Simulation summary

According to r²SCAN + spin-orbit coupling, NbRhSi (No. 62) (r2SCAN-relaxed structure, b < a < c) has a ballistic-limit conductance per cross-sectional area, current crossing the (111) plane of 0.153 ×10¹⁵ S/m². At the rev-vdW-DF2 level, the conversion of adsorbed Ti(NH)Br₂ to adsorbed Ti(HBr)NBr on the N/Ti-terminated TiN(100) surface (remark: this method missed its lab check) shows a barrier height from the adsorbed reactant to the transition state of 2.94 eV. According to HSE06-D3(BJ)//r²SCAN+rVV10, the reaction O-H* + Mo(C6H6)2 → O-Mo(C6H6)(C6H6·H)* on OH-terminated amorphous Ta₂O₅ (4.7 OH nm⁻²) (cell footprint 1.27 nm²) (remark: r2SCAN+rVV10 missed its lab check on barriers; a lower path may exist; one patch of a glass that a learned potential made; the slab has a lower form) has a transition-state energy relative to the adsorbed state of 1.24 eV. According to ωB97M-V//ωB97X-D3(BJ), the gas-phase dissociation Ni(C2H4)(CO)2⁺ → Ni(CO)2 + C2H4⁺ (remark: not checked against measurements; the double hybrid and the other functionals disagree) has a D(0 K) of 4.24 eV. According to r²SCAN+rVV10//rev-vdW-DF2, the reaction MoO2Br2* → MoO2Br* + Br* on Mo(110) (remark: this method puts whole depositions too far uphill) has a reaction energy for separately adsorbed reactants and products of -0.24 eV. At the LAK + Landauer transport level, the O interstitial at the asymmetric Σ75 (3 4̄ 0)/(2 1̄1 10) GB (θ = 52.2°) in CsCl-structured NiAl (141 sites prescreened with a machine-learned potential, this one at rank 3 from the most stable, 0.81 solute atoms per square nanometre) (remark: the same calculation in r2SCAN missed its lab check on pure metals' clean boundaries; may depend on the cell's size; may not be converged) shows a ΔγGB (specific resistance change from the clean GB) of 0.098 fΩ m², an area-specific resistance of 0.876 fΩ m², an average electron reflection coefficient, incident from the (3 4̄ 0) grain of 47.1 %, an average electron reflection coefficient, incident from the (2 1̄1 10) grain of 47.7 % and an areal Landauer conductance of 0.5412 ×10¹⁵ S/m². At the r²SCAN+rVV10 level, a C atom (in C8H10O2Ru; bonded to 3 C and Ru; one of 2 alike) of the adsorbed product of the step Ru(dmbd)(CO)3 → Ru(dmbd)(CO)2* + CO (dmbd = 2,3-dimethylbutadiene) on hydroxylated α-Al2O3(0001), with 15.3 bridging OH per nm² (coverage 0.73 per nm²) (remark: the product may have lower forms) shows a minimum C–C bond length of 1.43 Å, a longest C–C bond of 1.50 Å, a r(C-Ru) of 2.16 Å and a height z (z = 0 at the top heavy atom of the adsorbate-free surface) of 4.0 Å. At the harmonic transition-state theory on optB88-vdW//rev-vdW-DF2 level, the surface reaction PO(ads) → O(ads) + P(ads) on Al/Rh-terminated RhAl(110) (remark: the same calculation in rev-vdW-DF2 missed its lab check on barriers) shows a log10 of the forward rate coefficient in s⁻¹ at 200 °C of 7.1, a log10 of the forward rate coefficient in s⁻¹ at 300 °C of 8.1, a log10 of the forward rate coefficient in s⁻¹ at 400 °C of 8.9 and a log10 of the reverse reaction rate per site in s⁻¹ at unit coverages and 300 °C of 7.2.